Computed values

diamond cubic Si in Fd-3m, interstitial Tc, in its lowest form at each charge by hybrid DFT (HSE06) -> transition level above the valence band top at a hydrostatic volume change of -1.5% (+1/0) 0.609 eV, transition level above the valence band top at a hydrostatic volume change of +1.5% (+1/0) 0.627 eV, transition level above the valence band top at -2% biaxial strain in the (001) plane in the most favourable orientation (+1/0) 0.464 eV, transition level above the valence band top at +2% biaxial strain in the (001) plane in the most favourable orientation (+1/0) 0.430 eV, transition level above the valence band top at -1% strain under uniaxial stress along [110] in the most favourable orientation (+1/0) 0.533 eV, transition level above the valence band top at +1% strain under uniaxial stress along [110] in the most favourable orientation (+1/0) 0.575 eV
4H-SiC in P63mc, interstitial H next to interstitial H, in its lowest form at each charge by hybrid DFT (HSE06) (remark: the pair may not be bound; not checked against measurements) -> transition level above the valence band top at a hydrostatic volume change of -1.5% (+2/0) 0.766 eV, transition level above the valence band top at a hydrostatic volume change of +1.5% (+2/0) 0.806 eV, transition level above the valence band top at -2% biaxial strain in the (001) plane (+2/0) 0.657 eV, transition level above the valence band top at +2% biaxial strain in the (001) plane (+2/0) 0.730 eV, transition level above the valence band top at -1% strain under uniaxial stress along [100] in the most favourable orientation (+2/0) 0.710 eV, transition level above the valence band top at +1% strain under uniaxial stress along [100] in the most favourable orientation (+2/0) 0.761 eV
baddeleyite-type HfO$_2$, $\mathrm{V_{Hf}}$-$\mathrm{V_{O}}$, in its lowest form at each charge by hybrid DFT (HSE06) (remark: the supercell may bias an open shell's anisotropy; a doubtful electronic state; its two charges lie on unlike sites or axes; not checked against measurements) -> transition level above the valence band top at a hydrostatic volume change of -1.5% (-2/-3) 5.200 eV, transition level above the valence band top at a hydrostatic volume change of +1.5% (-2/-3) 5.112 eV, transition level above the valence band top at -2% biaxial strain in the (001) plane (-2/-3) 5.187 eV, transition level above the valence band top at +2% biaxial strain in the (001) plane (-2/-3) 5.127 eV, transition level above the valence band top at -1% strain under uniaxial stress along [100] (-2/-3) 5.202 eV, transition level above the valence band top at +1% strain under uniaxial stress along [100] (-2/-3) 5.088 eV